DFT results

* SrCaO2 (space group Pnma): MACE-MPA-0 (machine-learned potential) (remark: without LO-TO splitting) top zone-centre optical mode 540 cm⁻¹
* PdPtSn2 (space group Pmn21): LDA (remark: doubtful: it includes the strain energy of another functional's geometry) enthalpy of formation -0.56 eV per atom
* LiTiWO5 (space group Amm2), +1.5% axial strain along [001] at fixed cross-section: PBEsol avg. NN distance rNN 1.882 Å, shortest center-to-vertex distance in the O coordination polyhedron 1.809 Å, longest O bond length in the first coordination shell 2.125 Å
* InAl2GaO6 (space group R3), +3% biaxial strain in the (0001) plane: PBE lowest zone-center optical phonon frequency (negative if imaginary) 144.3 cm⁻¹, direction-averaged optical dielectric constant 4.204, mean long-wavelength refractive index 2.050, linear birefringence (e-ray index minus o-ray index) -0.069
* NbW3Si8 (space group Cmmm): PBEsol longest Si bond length in the first coordination shell 2.648 Å
* Hf7CN6 (space group R-3m), +2% biaxial strain in the (0001) plane, other dimensions held: r2SCAN average DOS within approximately ±0.4 eV of the Fermi level 0.287 states/eV per atom, strain energy per atom 17.89 meV/atom, mean in-plane stress σ∥ (positive = tensile) 12.08 GPa
* NiAl (space group C2/m): PBEsol average DOS within approximately ±0.2 eV of the Fermi level 0.515 states/eV per atom
* TiSi (space group Cmmm): PBEsol atomic volume 14.1 Å³ per atom